Calculated properties

When the bcc Mo Σ13 (510)[001] symmetric tilt grain boundary containing Zr (one solute atom per 0.76 nm²) is calculated with DFT-PBEsol (remark: the same calculation in r2SCAN missed its lab check), the segregation energy from a substitutional site in bulk Mo (negative if bound) (most stable site) is -1.20 eV.